Calculated properties

Task: estimate the DD-PBE0 on HSE06 geometries result for the point defect Ga_As in gallium monoarsenide (GaAs) (charge +1, spin 3/2, about Td symmetry, nucleus: As with 4 Ga at 2.45 Å, 6.95 Å from the atom with the most spin, mean of 12 alike) (remark: the ground state is unsure; the isotropic part lacks core polarization).
Answer: isotropic hyperfine coupling to arsenic-75 0.39 MHz and ⁷⁵As anisotropic hyperfine constant b (A∥ = a + 2b) 0.54 MHz